{"compound": "WOBr/W(110)", "method": "rev-vdW-DF2", "shortest bond from adsorbate W to surface W [Å]": 2.56, "shortest bond from adsorbate Br to surface W [Å]": 2.76, "shortest bond from adsorbate O to surface W [Å]": 1.99, "W-Br bond length within the adsorbate [Å]": 2.54, "W-O bond length within the adsorbate [Å]": 1.87}
{"compound": "4H-carborundum", "system": "defect pair of H at an interstitial site and the C self-interstitial, 4H polytype, charge +1, on the C site with 4 Si at 1.88 to 1.90 Å, atom: C with 1 H at 1.09 Å, 1 C at 1.34 Å and 2 Si at 1.86 Å, part of the defect", "method": "PBEsol ΔSCF on r2SCAN geometries", "remark": "such values missed their lab check; it made C-H's shift too negative", "core-level C 1s binding-energy shift (relative to the mean over C's sites in the perfect crystal) [eV]": 1.18}
{"compound": "interstitial hydrogen in amorphous InGaZnO4 quenched at 3 K/ps", "system": "realization no. 6 of the 168-atom cell", "method": "HSE06 (relaxed in HSE06) + transition-state theory with r2SCAN prefactors", "remark": "a learned potential made the glass; the activation energy is too high, to judge by measurements", "activation energy of the defect's diffusivity (charge +1, 100 to 400 °C) [eV]": 1.55, "log10 of the diffusivity's Arrhenius prefactor in cm²/s (charge +1, 100 to 400 °C)": -0.6}
{"compound": "Ni at the Σ11 (113)[1-10] symmetric tilt grain boundary in fcc Cu", "system": "1.18 solute atoms per nm²", "method": "PBEsol", "remark": "the same calculation in r2SCAN missed its lab check; the solute's site lies off the boundary plane", "segregation energy from its most stable site in bulk Cu (negative if bound) (most stable site) [eV]": 0.02}
{"compound": "diamond-cubic germanium", "space_group": "Fd-3m", "method": "PBEsol (partly with r2SCAN force constants) + Boltzmann transport (3- and 4-phonon and isotope scattering)", "remark": "the host's gap nearly or wholly closes in this functional; only informally compared with measurements", "lattice thermal conductivity at 300 K (free paths limited by boundaries to 20 nm) [W/(m K)]": 7.28, "lattice thermal conductivity at 300 K (free paths limited by boundaries to 100 nm) [W/(m K)]": 16.0, "lattice thermal conductivity at 300 K (free paths limited by boundaries to 1000 nm) [W/(m K)]": 30.2}
{"compound": "homogeneous gas reaction in which Ir(CH2CHCH2)(CO)2 oxidatively adds H2 to afford IrH2(CH2CHCH2)(CO)2", "method": "ωB97M-V on a saddle from the learned potential OrbMol-v2", "remark": "not checked against measurements; DFT didn't confirm this saddle", "transition-state electronic energy relative to the separated reactants (singlet path, step 2 of 2) [kJ/mol]": 12.0}
{"compound": "elemental silicon-I", "system": "defect pair of O at an interstitial site and an Au substitutional, charge 0, spin 1/2, about Cs symmetry, nucleus: Si with 3 Si at 2.33 to 2.40 Å and 1 Au at 2.37 Å, 4.11 Å from the atom with the most spin", "method": "DD-PBE0 on HSE06 geometries", "remark": "the isotropic part lacks core polarization", "isotropic ²⁹Si hyperfine coupling a [MHz]": 12.0, "axial ²⁹Si hyperfine coupling b (A∥ = a + 2b) [MHz]": 0.56}
{"compound": "P_S in free-standing monolayer 1T-HfS2", "method": "dielectric-dependent range-separated hybrid r2SCAN", "most stable charge with Fermi level in mid gap [e]": -1, "highest stable charge [e]": 2, "lowest stable charge [e]": -1}
{"compound": "gas-phase dissociative ionization e⁻ + BHMeCl → BHMe⁺ + Cl + 2 e⁻", "method": "CCSD(T)//ωB97X-D3(BJ)", "remark": "not checked against measurements", "thermochemical threshold energy at 0 K [eV]": 12.30}
{"compound": "amorphous In-Ga-Zn oxide (In:Ga:Zn = 3:1:2)", "system": "O atom (bonded to 3 In and 1 Zn at 1.95 to 2.29 Å), defect-free, quenched sample 7", "method": "LAK on r2SCAN geometries", "remark": "such values missed their lab check; a learned potential made the glass", "quadrupole coupling C_Q of ¹⁷O [MHz]": -1.77}
{"compound": "head-to-tail 90° domain wall on (101) in tetragonal PbTiO3", "method": "HSE06 on r2SCAN+rVV10 geometries", "remark": "not checked against measurements", "wall energy [mJ/m²]": 85.8}
{"compound": "loss of one Cl atom from adsorbed AlCl2 to the surface, forming AlCl* and Cl*, on Al-terminated CuAl2(001) (θ phase)", "method": "rev-vdW-DF2", "Al-Cl distance in the transition state (breaking bond) [Å]": 3.20, "magnitude of the transition state's imaginary frequency (rigid slab) [cm-1]": 47, "net Bader charge on the adsorbate in the transition state [e]": -0.89, "zero-point correction to the forward barrier [eV]": -0.02}
{"compound": "tetragonal (P42/nmc) ZrO2 with Lu on 3.12% of the cation sites and Nb on 3.12% of the cation sites", "system": "stress-free, one quasi-random Zr30LuNbO64 cell", "method": "r2SCAN+rVV10", "remark": "not checked against measurements", "Hill bulk modulus [GPa]": 193, "Hill shear modulus [GPa]": 73}
{"compound": "SiBr3* → SiBr2* + Br* on Mo(321)", "method": "RPBE//rev-vdW-DF2", "remark": "a reactant or product has no intact minimum; further bonds break past the saddle", "activation barrier from the adsorbed reactant [eV]": 0.10}
{"compound": "H2S on θ = 0.25 ML O (fcc hollows, 2×2) on Ir(111)", "system": "adsorbed as the whole molecule, 0.98 per square nanometre", "method": "RPBE", "shortest bond from adsorbate S to surface Ir [Å]": 2.37}
{"compound": "polar orthorhombic (Pca21) Hf0.5Zr0.5O2 with Sc on 12.5% of the cation sites and Nb on 12.5% of the cation sites", "system": "stress-free, one quasi-random Hf12Zr12Sc4Nb4O64 cell", "method": "PBEsol", "remark": "not checked against measurements", "lattice constant a [Å]": 5.224, "lattice constant b [Å]": 5.004, "lattice constant c [Å]": 5.035}
{"compound": "antipolar orthorhombic (Pbca) Hf0.5Zr0.5O2 doped with 6.25 cat.% Ga, charge-compensated by oxygen vacancies on 1.56% of the O sites", "system": "in-plane cell vectors of the polar phase's (001) plane scaled by +1% biaxial strain, own orientation of lowest energy, one special quasi-random Hf15Zr15Ga2O63 cell", "method": "PBEsol", "remark": "not checked against measurements", "energy relative to the polar Pca21 film [meV per formula unit]": -3.7}
{"compound": "Pb-doped, O-deficient tetragonal HfO2 (P42/nmc) with Pb on 6.25% of cation sites and compensating vacancies on 3.12% of O sites", "system": "relaxed lattice parameters and positions (zero stress), one Hf30Pb2O62 SQS, no configurational averaging", "method": "r2SCAN+rVV10", "remark": "the tetragonal cell is distorted, and is tetragonal only on average", "mean Bader charge of Pb [e]": 1.41, "mean Bader charge of Hf [e]": 2.73, "mean Bader charge of O [e]": -1.37}
{"compound": "wurtzite zinc(II) oxide", "system": "defect pair of Zn-site Na and Zn-site Ga, charge 0, atom: Na with 4 O at 2.16 to 2.21 Å, part of the defect", "method": "r²SCAN", "Bader charge of Na (ground state) [e]": 0.84}
{"compound": "bare ruthenium(0001)", "system": "reaction Hf(MeCp)2Me(OMe) → C14H19HfO* + H* (by C-H scission; Hf(MeCp)2Me(OMe) = methoxo(methyl)bis(methylcyclopentadienyl)hafnium) at a full inhibitor layer of acetylacetone (enol) (bound by Hacac → C5H7O2* + ½ H2; 2.5 per nm²), less one molecule per cell,, 1.57 nm² slab cell, gas phase at 10 Pa", "method": "transition-state theory on r2SCAN+rVV10", "remark": "not checked against measurements; assumes that the H is carried off; with estimated vibrations", "log10 of the net rate per site in s⁻¹, ignoring competing reactions (150 °C)": 0.2, "log10 of the net rate per site in s⁻¹, ignoring competing reactions (250 °C)": -0.6, "log10 of the net rate per site in s⁻¹, ignoring competing reactions (350 °C)": -1.2}
{"compound": "(-111) facet of monoclinic HfO2 hydroxylated to 2.3 terminal and 2.3 bridging OH sites per nm²", "system": "band of the antisymmetric Hf-O stretch of O bonded to three Hf (mixed with the bend of OH bonded to two Hf; skeletal bend at Hf bonded to seven O; one mode per cell) at the reacting site after the step O-HfCl3* + H2O → O-HfCl2(OH)* + HCl (earlier: HfCl4 binds at O-H and loses Cl as HCl), 1.3 nm² surface cell", "method": "r2SCAN+rVV10", "remark": "the product may have lower forms", "mean length of the stretching bonds [Å]": 2.008, "Cartesian force constant between the bond's two atoms (along the bond) [eV/Å²]": 11.0, "share of the named motion in the band [%]": 34}
{"compound": "ZrO2:(La,Nb) in the polar Pca2₁ phase, on 12.5% and 12.5% of cation sites respectively", "system": "relaxed lattice parameters and positions (zero stress), one Zr24La4Nb4O64 SQS, no configurational averaging", "method": "r2SCAN+rVV10", "remark": "the polar phase is strongly distorted", "volume per cation site [Å³]": 35.57, "mean polar displacement of the anions from their fluorite sites [Å]": 0.162}
{"compound": "(0001)-oriented β-Si3N4 covered by NH2 and NH species at respective areal densities of 6.0 and 6.0 per nm²", "system": "etch step (*N)2(*NH)SiF + H2O(g) → (*N)2SiF(OH)···*NH2 (H2O adding across the Si-N back bond (to *NH); biaxially strained by -4%), cell area 1.38 nm²", "method": "RPBE//r2SCAN+rVV10", "remark": "not checked against measurements", "adsorption energy before reaction (negative if bound) [eV]": -0.15, "reaction energy (from the separated reactants to the product) [eV]": 1.39}
{"compound": "AlI3 adsorbed on the Al-terminated Al3Ta(110) surface", "method": "rev-vdW-DF2", "zero-point energy change on adsorption [eV]": 0.01, "net Bader charge on the adsorbate [e]": -0.92, "work function change on adsorption (one adsorbate per 1.4 nm²) [eV]": 0.32, "highest harmonic wavenumber of the adsorbate [cm-1]": 287}
{"compound": "water-solvated [MoCl3(OH)(H2O)2] complex", "system": "triplet state, octahedral geometry", "method": "ωB97M-V/SMD//B3LYP-D4 with no outer waters", "HOMO energy [eV]": -9.069, "LUMO energy (may be a diffuse state) [eV]": -1.250, "continuum solvation energy [kJ/mol]": -130.2, "dipole moment [D]": 13.94}
{"compound": "a-SiO2 slab with 4.1 surface OH per nm²", "system": "reaction O-H* + HfCpCl3 → O-HfCl3* + CpH (HfCpCl3 = trichloro(cyclopentadienyl)hafnium) at a full inhibitor layer of (dimethylamino)trimethylsilane (bound by SiMe3(NMe2) + H* → SiC3H9* + C2H7N; 2.8 per nm²), 1.45 nm² slab cell, gas phase at 10 Pa", "method": "transition-state theory on rev-vdW-DF2//r2SCAN+rVV10", "remark": "not checked against measurements; a higher saddle may lie on the way; one patch of a glass that a learned potential made; the slab has a lower form; with estimated vibrations", "log10 of the rate constant of the reaction from the adsorbed state in s⁻¹ (250 °C)": -16.0}
{"compound": "the gas-phase dissociation PH(NMe2)⁻ → PH⁻ + NMe2", "method": "ωB97M-V//ωB97X-D3(BJ)", "remark": "not checked against measurements", "dissociation energy at 0 K [eV]": 2.71}
{"compound": "reaction RhCp(CO)2* + H* → Rh(CO)2* + CpH* on Si-terminated MnP-type RhSi(011) (axes b < a < c)", "method": "harmonic transition-state theory on RPBE//rev-vdW-DF2", "remark": "the path may rise further; a lower path, on which other bonds change too, may exist; only an estimate, as no saddle converged", "log10 of the forward rate constant in s⁻¹ (200 °C, per site at unit coverages)": -1.3, "log10 of the forward rate constant in s⁻¹ (300 °C, per site at unit coverages)": 1.1, "log10 of the forward rate constant in s⁻¹ (400 °C, per site at unit coverages)": 2.8, "log10 of the backward rate constant in s⁻¹ (300 °C, per site at unit coverages)": -8.9}
{"compound": "dipalladium silicide (Pd2Si)", "space_group": "P-62m", "system": "freestanding 1.12-nm-thick (10-10)-oriented thin film, atomic layers: 14, termination: Pd on Si (both faces), unrelaxed first interlayer spacing: 0.34 Å, temperature: 300 K, current direction: [1-210]", "method": "r²SCAN", "remark": "not checked against measurements", "ballistic conductance per width [G₀/nm]": 4.89, "ballistic conductance per cross-sectional area [×10¹⁵ S/m²]": 0.338, "ratio to the bulk's ballistic conductance per area": 0.944, "ratio to the bulk's conductivity (at the same constant relaxation time)": 0.634}
{"compound": "gas-phase dissociation Ti(C5Me5)(OMe)2⁺ → Ti(OMe)2 + C5Me5⁺", "method": "ωB97M-V//ωB97X-D3(BJ)", "remark": "not checked against measurements", "dissociation energy at 0 K [eV]": 4.71}
{"compound": "adlayer of N(CH3)3 on the Al termination of NiAl(100)", "system": "supercell area of 1.0 nm²", "method": "rev-vdW-DF2", "remark": "not checked against measurements", "mean adsorption energy per adsorbate (negative if bound) (1.0 per nm²) [eV]": -1.19, "mean adsorption energy per adsorbate (negative if bound) (2.0 per nm²) [eV]": -1.06, "mean adsorption energy per adsorbate (negative if bound) (3.0 per nm²) [eV]": -0.94}
{"compound": "Si(110) surface with H termination", "system": "neutral Te atom on Si's site, 1.25 nm² supercell", "method": "r2SCAN+rVV10", "remark": "this method missed its lab check; includes a rearrangement of the surface", "segregation energy from the sixth atomic layer to the second atomic layer (negative if favourable) [eV]": -0.17}